Computed values

Crystal & Case & Method & Remark & Result \\
\hline
initially bare Cu(111), after adsorbing 18.2 O per nm² & reaction O(g) → O(surface), 0.66 nm² cell & rev-vdW-DF2//r²SCAN+rVV10 & r2SCAN+rVV10 missed its lab check; a rebuilt layer, which a real surface needn't reach; r2SCAN+rVV10's magnetism here may be an artefact & mean reaction energy between zero coverage and this coverage -4.46 eV \\
initially clean Al(111) after adsorption of 10.9 N atoms per nm² & reaction NH3(g) → N(surface) + 3/2 H2(g), surface unit cell of 0.83 nm² & RPBE//r²SCAN+rVV10 & r2SCAN+rVV10 missed its lab check; a rebuilt layer, which a real surface needn't reach & mean reaction energy between zero coverage and this coverage -0.49 eV \\
F-adsorbed Si(100) (θ = 8.5 F/nm², clean starting surface: p(2×2), buckled dimers) & reaction HF(g) → F(surface) + 1/2 H2(g), surface unit cell of 1.18 nm² & RPBE//r²SCAN+rVV10 & r2SCAN+rVV10 missed its lab check on metals; a rebuilt layer, which a real surface needn't reach & mean reaction energy between zero coverage and this coverage -1.53 eV \\
previously adsorbate-free (110) face of rutile-structure TiO$_2$ loaded with 0.9 HBr per square nanometer & reaction HBr(g) → HBr(surface, split or whole), surface unit cell of 1.15 nm² & HSE06//r²SCAN+rVV10 & not checked against measurements; sensitive to the slab's thickness & mean reaction energy between zero coverage and this coverage -1.27 eV \\
hydroxylated monoclinic HfO$_2$($\bar{1}$11) surface bearing 2.3 terminal OH/nm² and 2.3 bridging OH/nm², after 0.8 OH/nm² were substituted by Cl & reaction OH(surface) + 1/2 Cl2(g) → Cl(surface) + 1/2 O2(g) + 1/2 H2(g), surface unit cell of 1.31 nm² & r²SCAN+rVV10 & not checked against measurements & mean reaction energy between zero coverage and this coverage 0.96 eV \\
initially bare Si0.5Ge0.5(100), with buckled dimers (p(2×2)), after adsorbing 13.1 Br per nm² & reaction 1/2 Br2(g) → Br(surface), surface unit cell of 1.23 nm² & RPA@PBEsol//r²SCAN+rVV10 & r2SCAN+rVV10 missed its lab check on metals; a rebuilt layer, which a real surface needn't reach; one random arrangement of the alloy & mean reaction energy between zero coverage and this coverage -1.50 eV \\
rearranged F-containing amorphous Al$_2$O$_3$ after replacement of 1.8 O/nm² with 2 F each & reaction O(surface) + 2 HF(g) → 2 F(surface) + H2O(g), surface unit cell of 1.11 nm² & HSE06//r²SCAN+rVV10 & not checked against measurements; a rebuilt layer, which a real surface needn't reach; one patch of a glass that a learned potential made & mean reaction energy between zero coverage and this coverage -1.42 eV; mean ΔE$_{rxn}$ from 0.9 nm⁻² up to this coverage -1.41 eV \\
hydroxylated wurtzite ZnO(0001) bearing 5.6 μ-OH per nm², after Cl replaced 5.5 OH per nm² & reaction OH(surface) + 1/2 Cl2(g) → Cl(surface) + 1/2 O2(g) + 1/2 H2(g), surface unit cell of 1.08 nm² & r²SCAN+rVV10 & not checked against measurements; the polar slab has an unscreened field & mean reaction energy between zero coverage and this coverage 0.59 eV \\
initially bare β-Si3N4(10-10), after replacing 0.8 N per nm² by 3 Cl each & reaction N(surface) + 3 HCl(g) → 3 Cl(surface) + NH3(g), 1.32 nm² cell & (RPA+rSE)@PBEsol//r²SCAN+rVV10 & not checked against measurements; a rebuilt layer, which a real surface needn't reach & mean reaction energy between zero coverage and this coverage -6.76 eV \\
initially bare α-quartz SiO2(0001), closed by siloxane bridges, after replacing 1.4 O per nm² by 2 F each & reaction O(surface) + F2(g) → 2 F(surface) + 1/2 O2(g), 1.44 nm² cell & rev-vdW-DF2//r²SCAN+rVV10 & not checked against measurements & mean reaction energy between zero coverage and this coverage -4.66 eV \\
AlN(10-10), with one F on each top Al and one H on each top N, after replacing 1.1 N per nm² by 3 F each & reaction N(surface) + 3/2 F2(g) → 3 F(surface) + 1/2 N2(g), surface unit cell of 0.93 nm² & HSE06//r²SCAN+rVV10 & not checked against measurements; a rebuilt layer, which a real surface needn't reach & mean reaction energy between zero coverage and this coverage -9.62 eV \\
initially clean Ru(0001) after adsorption of 5.3 S atoms per nm² & reaction S(g) → S(surface), surface unit cell of 0.76 nm² & rev-vdW-DF2//r²SCAN+rVV10 & r2SCAN+rVV10 missed its lab check & mean reaction energy between zero coverage and this coverage -5.78 eV \\
Br/NiAl(110) with 8.7 Br atoms nm⁻² adsorbed on the originally clean surface & reaction Br(g) → Br(surface), surface unit cell of 0.92 nm² & r²SCAN+rVV10 & this method missed its lab check & mean reaction energy between zero coverage and this coverage -3.07 eV \\
Cl-adsorbed Ge(100) (θ = 6.3 Cl/nm², clean starting surface: p(2×2), buckled dimers) & reaction Cl(g) → Cl(surface), surface unit cell of 1.28 nm² & rev-vdW-DF2//r²SCAN+rVV10 & r2SCAN+rVV10 missed its lab check on metals & mean reaction energy between zero coverage and this coverage -3.37 eV \\
surface of amorphous InGaZnO$_4$, initially clean, on which O atoms at an areal density of 1.7 nm⁻² have each been replaced with 2 Br & reaction O(surface) + Br2(g) → 2 Br(surface) + 1/2 O2(g), surface unit cell of 1.16 nm² & RPBE//r²SCAN+rVV10 & not checked against measurements; one patch of a glass that a learned potential made & mean reaction energy between zero coverage and this coverage -0.94 eV \\
initially clean Ir(111) after adsorption of 11.8 S atoms per nm² & reaction 1/2 S2(g) → S(surface), surface unit cell of 0.76 nm² & RPBE//r²SCAN+rVV10 & r2SCAN+rVV10 missed its lab check; a rebuilt layer, which a real surface needn't reach & mean reaction energy between zero coverage and this coverage -1.22 eV; mean ΔE$_{rxn}$ from 7.9 nm⁻² up to this coverage -0.02 eV \\